First-principles data

| compound | case | functional | remark | nearest Rh neighbour distance from the P solute [Å] | nearest Ti neighbour distance from the P solute [Å] | net atomic charge of the P solute (Bader) [e] | Voronoi atomic volume of segregated P [Å3] |
|---|---|---|---|---|---|---|---|
| P at the Rh(111)/TiN(111) coincidence interface with Ti-terminated TiN | ground-state solute site, one solute per 1.00 nm² of interface, lattice-matched at 16:13 surface cells with a 13.9° twist, TiN strained by -0.4% and -0.4% | DFT-r2SCAN | an idealized interface, with no sites tried inside the TiN | 2.34 | 2.47 | -0.30 | 12.8 |